Calculated properties

At the r2SCAN meta-GGA level, a (111)-oriented cubic antiperovskite Mn3InN surface shows a surface energy of 1.2 J/m2.
According to r2SCAN meta-GGA, a (111)-oriented barium hexaboride surface in Pm-3m has a surface energy of 1.9 J/m2.
According to r2SCAN meta-GGA, the (100) surface of La2S3 in Pnma has a surface energy of 0.7 J/m2.
At the r2SCAN meta-GGA level, a (101)-oriented La4Mg3O9 surface in Cc shows a surface energy of 0.9 J/m2.
According to r2SCAN+rVV10, a (311)-oriented fcc lead surface has a surface energy of 0.5 J/m2. In experiments on Pb (Fm-3m), the mean surface energy is 0.62 J/m² (high temperature, printed temperature unit doubtful).
At the r2SCAN meta-GGA level, a (010)-oriented MnIr5 surface in C2/m shows a surface energy of 2.8 J/m2.
According to r2SCAN+rVV10, a (001)-oriented RhSbAs surface in P21/c has a surface energy of 1.3 J/m2.
According to r2SCAN meta-GGA, a (0001)-oriented LuNi4B surface in P6/mmm (no spin) has a surface energy of 2.1 J/m2.
According to r2SCAN meta-GGA, the (311) surface of Hf6Ni16Ge7 in Fm-3m (no spin) has a surface energy of 2.3 J/m2.
At the r2SCAN+rVV10 level, the (010) face of alacranite (As8S9) shows a surface energy of 0.2 J/m2.
According to r2SCAN meta-GGA, the (301) surface of Nb8Rh in I4/mmm has a surface energy of 2.4 J/m2.
At the r2SCAN meta-GGA level, the (221) surface of perovskite-type YRh3B in Pm-3m shows a surface energy of 2.3 J/m2.
At the r2SCAN meta-GGA level, a (110)-oriented Mo2RuB2 surface in Pnnm shows a surface energy of 3.0 J/m2.
At the r2SCAN meta-GGA level, the (13-4) surface of CaHg7Zn8S16 in P1 shows a surface energy of 0.3 J/m2.
At the r2SCAN meta-GGA level, a (001)-oriented Ca2Au5Zn5 surface in Pmmm shows a surface energy of 0.9 J/m2.
At the RPBE level, the (11-20) surface of CuSiAsTe in R3m shows a surface energy of 0.1 J/m2.